Calculated properties

Compound & Space group & System & Method & Remark & Ionization energy [eV] & experimental value \\
\hline
orthorhombic Ca$_{3}$Mn$_{2}$O$_{7}$ & Cmc2$_{1}$ & (110) facet, terminated by O (out of CaO), with Ca (out of CaO) and O beneath, from the bulk band edges & r²SCAN+U & - & 6.10 & - \\
rocksalt GaN & - & (100) facet, GaN-terminated, with GaN beneath, from the bulk band edges & r²SCAN & - & 4.82 & GaN (P63mc): ionisation energy = 7.5 eV (p-type; sum of electron affinity and band gap) \\
Rb$_{2}$BiMoO$_{4}$(PO$_{4}$) & Ibca & (101) facet, terminated by a half-occupied layer of O, with O, a half-occupied layer of O and Rb beneath, from the bulk band edges & HSE06 & - & 7.31 & - \\
Ba$_{4}$MnTaO$_{8}$ & Cmmm & (111) facet, O-terminated, with 2 Ba beneath, from the bulk band edges & r²SCAN+U & - & 2.74 & - \\
BaAl$_{4}$O$_{7}$ & C2/c & (001) facet, O-terminated, with O and Al$_{2}$O beneath, from the bulk band edges & r²SCAN & - & 6.03 & - \\
Li$_{4}$Sr$_{3}$Si$_{2}$N$_{6}$ & C2/m & (11$\bar{1}$) facet, Li-terminated, with LiSrN beneath, from the bulk band edges & HSE06 & - & 2.93 & - \\
Ca2SnO2S2 & C2/m & (20-1) surface, ending in Ca over O, from the bulk band edges & r²SCAN & - & 4.94 & - \\
PbFCl-type PrOCl & P4/nmm & (001) surface, ending in Cl over Pr, from the bulk band edges & r²SCAN & 4f levels left out & 7.45 & - \\